Simulation summary

beta-GeTe | HSE | calculated electronic band gap 0.55 eV [experimental value: GeTe (R3m): optical gap 0.8 eV (crystalline, approximate absorption edge, probably Burstein-shifted above the true gap)]
potassium niobium oxide KNbO$_{3}$ (Amm2), started as Amm2 | r²SCAN | calculated electronic band gap 2.39 eV
Cd4S3Se (P3m1), -0.5% biaxial strain in the (0001) plane | B3LYP | calculated electronic band gap 1.87 eV
ordered InBr$_{0.5}$I$_{0.5}$ (Cm), +2% biaxial strain in the (001) plane | HSE06@PBE (remark: doubtful: the k-points may have missed a band edge, or a crossing of bands) | calculated electronic band gap 0.89 eV
vanadium tungsten molybdenum sulfide V$_{2}$WMoS$_{8}$ (Pmm2) | PBE+D3(BJ) | calculated electronic band gap 0.00 eV
ScGe$_{2}$TaO$_{6}$ (Fm$\bar{3}$m) | PW91 | calculated electronic band gap 1.61 eV
H$_{4}$AsF (P6$_{3}$mc) | PBE0 | calculated electronic band gap 6.73 eV
lead titanium tin oxide Pb$_{2}$TiSnO$_{6}$ (P4/mmm) | GGA-PBE | calculated electronic band gap 2.40 eV
potassium silver gallium chloride K$_{2}$AgGaCl$_{6}$ (Fm$\bar{3}$m), -0.5% biaxial strain in the (111) plane | HSE06@PBE | calculated electronic band gap 2.04 eV
rhombohedral CsGeBr3 (R3m), -2% biaxial strain in the (0001) plane | GLLB-SC | calculated electronic band gap 2.53 eV
PbBi2RuO6 (Pmm2) | GGA-PBEsol | calculated electronic band gap 0.00 eV
ordered CoGe$_{0.25}$Si$_{0.75}$ (P2$_{1}$), on the lattice of Pt4GeSi3 | WC | calculated electronic band gap 0.00 eV
NaLiNb2Se6 (R32) | PW91 | calculated electronic band gap 0.00 eV
GeSe, 2D sheet | HSE06@PBE | calculated electronic band gap 1.55 eV
tungsten titanium vanadium oxide WTiV$_{2}$O$_{8}$ (Pm), +1.8% shear strain between [010] and [001] | r²SCAN | calculated electronic band gap 0.00 eV
cubic perovskite LaAlO$_{3}$, +1.6% uniaxial strain along [111] | HSE06@PBE | calculated electronic band gap 5.11 eV [experimental value: unstrained LaAlO3 (perovskite): band gap 5.6 eV (d-state bandgap)]
intermetallic SrCa$_{3}$Hg$_{2}$Sn$_{2}$ (P$\bar{4}$m2), +3% uniaxial strain along [001] | HSE (remark: doubtful: the step to a band edge, which was taken from another method's bands, may not hold here) | calculated electronic band gap 0.26 eV
TiCrC2 (R-3m), -3.6% uniaxial strain along [0001] | r²SCAN | calculated electronic band gap 0.00 eV
Mg$_{2}$SiCO$_{6}$ (R32) | HSE06@PBE | calculated electronic band gap 6.14 eV
In3Ga3As5Sb (Cm), +0.75% uniaxial strain along [010] | GGA-PBE | calculated electronic band gap 0.00 eV
MoVS$_{2}$Se$_{2}$ (P$\bar{6}$m2), +1.5% biaxial strain in the (0001) plane | LDA | calculated electronic band gap 0.00 eV
Sn3Si2Ge5 (R3m) | revPBE+D3(BJ) | calculated electronic band gap 0.00 eV
BaSrAsCl (P4/mmm) | GGA-PBEsol | calculated electronic band gap 0.00 eV
zinc tantalum oxide ZnTa$_{2}$O$_{6}$ (C2/m), at 5 GPa | PBE0@PBE | calculated electronic band gap 6.53 eV [experimental value: ZnTa2O6 (Pbcn) at ambient pressure: band gap 4.36 eV]